According to PBE0-D3(BJ) on r2SCAN+rVV10 geometries, the reaction Si-O + HBr → Si-Br + H-O of one molecule with one Si-O bond in La₂Si₂O₇ (amorphous) (at one 1.63 Å bond picked as typical, with the attacked Si bonded to 4 O, and the leaving O to 1 Si and 2 La at angles of 103° and 134° to the bond) (remark: a learned potential made the glass) has a calculated gap of the cell at Γ (before the molecule comes) of 6.68 eV.

At the PBE0-D3(BJ) on r2SCAN+rVV10 geometries level, the reaction Si-O + HCl → Si-Cl + H-O of one molecule with one Si-O bond in BSG (Si₃₀B₈O₇₂, B:Si = 4:15) (at one 1.63 Å bond picked for a low product, with the attacked Si bonded to 4 O, and the leaving O to 1 B and 1 Si at an angle of 137° to the bond) (remark: the glass is a bond-switching model) shows a calculated gap of the cell at Γ (before the molecule comes) of 8.28 eV, a calculated gap of the cell at Γ (with the molecule beside it, before it reacts) of 7.76 eV, a calculated gap of the cell at Γ (at the transition state) of 7.36 eV and a calculated gap of the cell at Γ (in the product) of 8.33 eV.

At the PBE0-D3(BJ) on r2SCAN+rVV10 geometries level, the reaction Si-N + CH3OH → Si-OCH3 + H-N of one molecule with one Si-N bond in amorphous SiOCN containing 11 atomic percent hydrogen (modeled as Si₄₀O₄₀N₁₈C₁₀H₁₄) (at one 1.78 Å bond picked as typical, with the attacked Si bonded to 1 O, 2 N and 1 C, and the leaving N to 3 Si at angles of 109° and 126° to the bond) (remark: the glass is a bond-switching model; the attacked bond doesn't fully break; a higher saddle may lie on the way) shows a calculated gap of the cell at Γ (at the transition state) of 6.22 eV.

According to r2SCAN+rVV10, the reaction Ge-Se + NH3 → Ge-NH2 + H-Se of one molecule with one Ge-Se bond in GeSe (amorphous) (at one 2.4 Å bond picked as typical, with the attacked Ge bonded to 4 Se, and the leaving Se to 2 Ge at an angle of 98° to the bond) (remark: a learned potential made the glass; a higher saddle may lie on the way) has a calculated gap of the cell at Γ (at the transition state) of 0.84 eV.